With HSE06 hybrid DFT, we obtain for rhombohedral lanthanum hafnium titanium oxide (La4Hf2TiO12) [R-3] a volume of 13.0 Å³/atom.